Calculated properties

An H atom (neighbours Zn at 1.77 Å (which has 4 O), In at 2.38 Å (5 O); nearest O at 2.29 and 2.43 Å) with the most spin in its sphere at interstitial H (charge 0; as H on metal; nearest metals Zn at 1.8 Å, In at 2.4 Å, Zn at 2.6 Å, In at 2.7 Å and Zn at 2.8 Å) in a-InGaZnO4 (low density, 5.24 g/cc) was studied in LAK on r2SCAN geometries (remark: a learned potential made the glass; the structure isn't a minimum in HSE06; this form is never the stable one in HSE06), where its net s spin on the atom (in its PAW sphere) equals 0.211 electrons. Within LAK on r2SCAN geometries, an In atom (neighbours O at 2.07, 2.07, 2.13, 2.22, 2.40 and 2.47 Å; nearest metal Ga at 3.11 Å; 4.64 Å from the defect) at an O vacancy (charge +1; the missing O was bonded to 1 In and 2 Ga; nearest metals Ga at 1.6 Å, Ga at 2.8 Å, In at 2.8 Å, In at 2.9 Å and Zn at 3.2 Å) in amorphous In-Ga-Zn-O (In:Ga:Zn = 1:2:1) (remark: a learned potential made the glass; this form is never the stable one in HSE06) is found to have a net s spin on the atom (in its PAW sphere) of 0.004 electrons, a net p spin on the atom (in its PAW sphere) of 0.000 electrons and a net d spin on the atom (in its PAW sphere) of 0.000 electrons. Within DFT-r2SCAN, an O atom (neighbours Ga at 1.77 Å (which has 3 O), Ga at 1.89 Å (5 O); 2.58 Å from the defect) at an O vacancy holding one H (charge 0; as H on metal; the missing O was bonded to 3 Ga; nearest metals Ga at 1.7 Å, Ga at 1.8 Å, Ga at 2.4 Å, Ga at 3.4 Å and Ga at 3.7 Å) in a-GaZnO (Ga:Zn = 5:1) (remark: a learned potential made the glass; this form is never the stable one in HSE06) is found to have a net s spin on the atom (in its PAW sphere) of 0.003 electrons and a net p spin on the atom (in its PAW sphere) of 0.122 electrons. A Zn atom (neighbours O at 1.88, 1.93 and 1.98 Å; H at 1.59 Å; nearest metal Ga at 2.97 Å; 1.59 Å from the defect) at interstitial H (charge 0; as H on metal; nearest metals Zn at 1.6 Å, Zn at 1.7 Å, Zn at 2.6 Å, Zn at 2.7 Å and Ga at 3.3 Å) in a-GaZnO (Ga:Zn = 1:5) was studied in HSE06 on r2SCAN geometries (remark: a learned potential made the glass; the structure isn't a minimum in HSE06; this form is never the stable one in HSE06), where its net s spin on the atom (in its PAW sphere) equals 0.002 electrons, its net p spin on the atom (in its PAW sphere) equals 0.019 electrons and its net d spin on the atom (in its PAW sphere) equals 0.074 electrons. Within HSE06 on r2SCAN geometries, an O atom (neighbours Zn at 1.86 Å (which has 3 O), In at 2.21 Å (6 O), In at 2.22 Å (5 O), In at 2.29 Å (5 O); 2.74 Å from the defect) at an O vacancy (charge +1; the missing O was bonded to 3 In and 1 Zn; nearest metals In at 2.0 Å, Zn at 2.1 Å, In at 2.3 Å, In at 2.3 Å and In at 3.7 Å) in amorphous In-Ga-Zn-O (In:Ga:Zn = 2:1:1) (remark: a learned potential made the glass; it may ionize in a larger cell; this form is never the stable one in HSE06) is found to have a net s spin on the atom (in its PAW sphere) of 0.009 electrons and a net p spin on the atom (in its PAW sphere) of 0.048 electrons. Within HSE06 on r2SCAN geometries, a Zn atom (neighbours O at 1.91, 1.98, 1.99 and 2.32 Å; nearest metal Ga at 2.91 Å; 4.74 Å from the defect) at an O vacancy holding one H (charge 0; as H on metal; the missing O was bonded to 2 In, 1 Ga and 1 Zn; nearest metals In at 2.0 Å, In at 2.0 Å, In at 2.6 Å, In at 3.3 Å and Ga at 3.5 Å) in amorphous In-Ga-Zn-O (In:Ga:Zn = 5:1:3) (remark: a learned potential made the glass; the structure isn't a minimum in HSE06; it may ionize in a larger cell; this form is never the stable one in HSE06) is found to have a net s spin on the atom (in its PAW sphere) of 0.008 electrons, a net p spin on the atom (in its PAW sphere) of 0.004 electrons and a net d spin on the atom (in its PAW sphere) of 0.000 electrons. Within LAK on r2SCAN geometries, a Ga atom (neighbours O at 1.87, 1.93, 1.94, 1.95 and 1.96 Å; nearest metal Ga at 2.87 Å; 2.9 Å from the defect) at interstitial H (charge 0; as unbonded H; nearest metals Ga at 2.6 Å, Ga at 2.9 Å, Ga at 2.9 Å, Ga at 2.9 Å and Ga at 3.0 Å) in amorphous Ga2O3 (remark: a learned potential made the glass; the structure isn't a minimum in HSE06; this form is never the stable one in HSE06) is found to have a net s spin on the atom (in its PAW sphere) of -0.001 electrons, a net p spin on the atom (in its PAW sphere) of -0.001 electrons and a net d spin on the atom (in its PAW sphere) of -0.001 electrons. Within HSE06 on r2SCAN geometries, an O atom (neighbours Zn at 2.05 Å (which has 4 O), In at 2.09 Å (5 O), In at 2.19 Å (4 O); 2.15 Å from the defect) at an O vacancy (charge +1; the missing O was bonded to 4 In; nearest metals In at 1.7 Å, In at 2.2 Å, In at 2.3 Å, In at 2.4 Å and Zn at 3.7 Å) in amorphous In-Ga-Zn-O (In:Ga:Zn = 5:1:6) (remark: a learned potential made the glass; it may ionize in a larger cell; this form is never the stable one in HSE06) is found to have a net s spin on the atom (in its PAW sphere) of 0.011 electrons and a net p spin on the atom (in its PAW sphere) of 0.053 electrons.